Simulation summary

- InAlP2 in P-4m2, Na on In's site, with the pure elements as reservoirs: HSE06 (remark: not converged with the cell's size; not checked against measurements) charge-state +1 formation energy (EF at the VB maximum) 2.50 eV
- cubic Sc2O3, Br incorporated on the O sublattice, growth conditions chosen to minimise the dopant's formation energy, chemical potentials of -2.74 eV (Br) and -6.43 eV (O) referenced to the elements: r2SCAN with HSE06 band edges (remark: not checked against measurements) charge-state +3 formation energy (EF at the VB maximum) -2.27 eV, charge-state +2 formation energy (EF at the VB maximum) -1.91 eV, charge-state +1 formation energy (EF at the VB maximum) -1.23 eV, charge-state 0 formation energy (EF at the VB maximum) 3.59 eV, charge-state -1 formation energy (EF at the VB maximum) 8.76 eV, formation energy (EF = Eg/2) 1.61 eV